Calculated properties

At the LAK ΔSCF on r2SCAN geometries level, an In atom (with a share of the trapped electrons; neighbours O at 2.09, 2.14, 2.14 and 2.28 Å; nearest metal In at 3.08 Å; 1.81 Å from the defect) at an O vacancy with one H 3.8 Å away (charge -1; as H on metal; the missing O was bonded to 3 In; the metals nearest to the vacant site are In at 1.8 Å, In at 1.9 Å, In at 2.2 Å, In at 3.5 Å and In at 3.5 Å) in am-In2O3 (remark: not checked against measurements; a learned potential made the glass; it may ionize in a larger cell; metals trap two of the electrons, and in HSE06 such forms are almost never as stable as charge +1; without the cell's charged background, about 0.2 eV higher per unit of positive charge) shows an indium 3d core-level binding energy minus its mean value in the film without defects of -0.25 eV.

According to RPBE on rescaled PBEsol geometries, a freestanding nanowire (growth direction [100], diameter 2.11 nm) of CoAl (space group Pm-3m, No. 221) (88 atoms per repeat, as Al44Co44) has a largest local magnetic moment on any atom of 1.48 μB, a minimum atomic magnetic moment m_min (negative when opposite to the largest moment) of -0.32 μB and a sum of local magnetic moments per 88-atom cell of 10.32 μB.